DFT results

Crystal & Space group & System & Method & Remark & Energy of substitution [eV] \\
\hline
Al$_{2}$Pd$_{9}$Nb & P4/mmm & In$_{\mathrm{Pd}}$ (site 2 of 4), substitution level 1/36 & HSE06 & doubtful: it includes the strain energy of another functional's geometry & -0.67 \\
Cu$_{5}$Pt$_{6}$ & P1 & Mn$_{\mathrm{Cu}}$ (site 4 of 5), substitution level 1/15 & MACE-MPA-0 (machine-learned potential) & - & -0.64 \\
Pd$_{2}$P & Fm$\bar{3}$m & Pt$_{\mathrm{Pd}}$, substitution level 1/16 & HSE06 & - & 0.06 \\
InSc$_{4}$Se$_{6}$ & P2$_{1}$/m & Zn$_{\mathrm{In}}$, substitution level 1/4 & r2SCAN & doubtful: a label or description may not fit the structure that was computed & 0.27 \\
Sc5Ru4Ga & P4/mmm & Zn substituting for Ga, 1 in 4 & PET-MAD-S 1.6 (machine-learned potential) & - & 0.41 \\
PtSnO$_{4}$ & P2/m & vanadium on the tin site, substitution level 1/4 & r2SCAN+rVV10 & - & -2.29 \\
Al$_{4}$NiRh$_{2}$Ru & Amm2 & Li$_{\mathrm{Ni}}$, substitution level 1/4 & PET-OMat-S (machine-learned potential) & - & 0.76 \\
Pt2B & P63/mmc & Ag substituting for Pt, 1 in 16 & SCAN+rVV10 & doubtful: it includes the strain energy of another functional's geometry & 0.51 \\
delta-SnAu & - & Na$_{\mathrm{Sn}}$, substitution level 1/16 & HSE06 & doubtful & -0.26 \\
TiSi$_{2}$ (titanium disilicide) & P3$_{2}$12 & Ag$_{\mathrm{Ti}}$, substitution level 1/9 & r2SCAN+SOC & doubtful: it includes the strain energy of another functional's geometry & 3.36 \\
GaMg$_{8}$ & I4/mmm & Sn$_{\mathrm{Ga}}$, substitution level 1/8 & MACE-MPA-0 (machine-learned potential) & - & -0.13 \\
BiYNa$_{2}$Te$_{4}$ & P2/m & Mg$_{\mathrm{Bi}}$, substitution level 1/4 & optB88-vdW & doubtful: it includes the strain energy of another functional's geometry & -0.68 \\
Sn$_{3}$Ag$_{7}$Pd$_{5}$Sb & Pm & Zn$_{\mathrm{Ag}}$ (site 6 of 7), substitution level 1/14 & PBEsol & - & -0.26 \\
orthorhombic iron disilicide & - & Hf$_{\mathrm{Fe}}$ (site 2 of 2), substitution level 1/16 & LDA & doubtful: it includes the strain energy of another functional's geometry & 3.57 \\
ZnCd$_{5}$S$_{6}$ & Pm & Al$_{\mathrm{Cd}}$ (site 1 of 5), substitution level 1/20 & HSE06 & doubtful & 0.27 \\
Nb$_{2}$AsP & C2 & C$_{\mathrm{P}}$ (site 2 of 2), substitution level 1/9 & MACE-MPA-0+D3(BJ) (machine-learned potential) & - & 2.95 \\
Zr3Zn3N & Fd-3m & Sb substituting for Zn (12-fold site), 1 in 12 & MACE-MPA-0 (machine-learned potential) & - & 0.02 \\
Ge2Sb4SeTe7 & Pm & Br substituting for Te (site 2 of 7), 1 in 14 & rev-vdW-DF2 & - & -0.22 \\
Nb$_{5}$Se$_{4}$ & I4/m & Y$_{\mathrm{Nb}}$ (7-fold site), substitution level 1/15 & PBEsol & - & -0.90 \\
Bi$_{3}$SbSeTe$_{5}$ & R3m & As$_{\mathrm{Se}}$, substitution level 1/4 & MACE-MPA-0+D3(BJ) (machine-learned potential) & - & 1.00 \\
NiRuY$_{2}$ & P4/mmm & Hf$_{\mathrm{Y}}$, substitution level 1/16 & PBEsol & - & -0.49 \\
Sn$_{3}$Mg$_{4}$Ba$_{2}$Ge & C222 & Ag$_{\mathrm{Mg}}$ (site 3 of 3), substitution level 1/12 & PET-MAD-S 1.6 (machine-learned potential) & - & 0.32 \\
YB$_{4}$ (yttrium tetraboride) & P4/mbm & Sc$_{\mathrm{Y}}$, substitution level 1/8 & PBEsol & - & 0.76 \\
L12 AgPt$_{3}$ & Pm$\bar{3}$m & Si$_{\mathrm{Ag}}$, substitution level 1/8 & HSE06 & - & -1.54 \\